| crystal | space group | system | experiment | theory | calculated smallest direct gap [eV] |
|---|---|---|---|---|---|
| sodium fluoride (NaF) | Fm3̄m | using the AgF cell parameters | unstrained NaF (NaCl structure, Fm-3m): band gap = 11.6 eV | DFT (PBEsol) | 5.116 |